First-principles data

Calculations on a neutral Te vacancy defect (site 2 of 2) in Y$_8$SiBi$_3$Te$_4$ (R$\bar{3}$m, #166) (32-atom supercell) with r2SCAN+rVV10 yield a density of states N(E) averaged over approximately E$_F$ ± 0.4 eV of 0.376 states/eV per atom.
Calculations on Al substituting for Nb in NbO (Pm-3m) (1 in 12) with DFT-r2SCAN yield a density of states N(E) averaged over approximately E$_F$ ± 0.4 eV of 0.317 states/eV per atom.
With DFT-PBEsol, we obtain for a neutral W vacancy defect in WRh$_5$ (P$\bar{6}$2m, #189) (tungsten-rich, 36 atoms/cell) a defect formation enthalpy ΔH$_f$ of 3.7 eV.
With MACE-MPA-0+D3(BJ) (machine-learned potential), we obtain for As at the Se position (site 4 of 5) in Hf$_2$Zr$_2$S$_3$Se$_5$ (P1, #1) (1/10 substitution) a substitution energy E$_{sub}$ of 1.8 eV.
Calculations on a (010) slab of Tl$_4$InI$_5$ (≈10 Å thick, In → Au substitution at the outermost In sites) with DFT (LDA) yield an electron affinity (EA) of 4.0 eV.
With DFT-r2SCAN, we obtain for an As atom occupying a Se lattice site (As_Se) in K5CoSeO2 (P4/mmm) (1 out of 4) an a-axis length of 5.322 Å, a cell length c of 8.781 Å, an average distance from the dopant site to its 12 nearest neighbors of 3.527 Å and a relative change in volume per atom of 1.595 %.
Calculations on a neutral Y vacancy defect (4-fold site) in Y$_5$Rh$_2$Pt (Fmmm, #69) (32-atom supercell) with DFT-r2SCAN yield a density of states N(E) averaged over approximately E$_F$ ± 0.4 eV of 0.763 states/eV per atom.
With rVV10, we obtain for ZrTi3Se8 (R-3m) an elastic stiffness constant C$_{33}$ of 40.06 GPa, an elastic stiffness constant C$_{44}$ of 2.91 GPa and a Hill-averaged Poisson ratio of 0.326.
Calculations on Mg$_5$NiO$_6$ (C2/m, #12) with TM yield a maximum atom-resolved spin moment of 1.600 Bohr magnetons.
Calculations on the (100) surface plane of CaPtSiGe$_2$ (I4mm, #107) (t$_{film}$ = 8.7 Å) with r2SCAN+SOC yield a WF of 4.3 eV.
With BLYP, we obtain for a nanosheet of In$_6$Ga$_2$TeSe$_7$ (remark: doubtful) an electron affinity (EA) of 4.1 eV.
With PET-OMat-S (machine-learned potential), we obtain for SnZnHg$_2$S$_4$ (P$\bar{4}$2m, #111) a maximum phonon frequency at Γ (simulation cell) of 267.4 1/cm.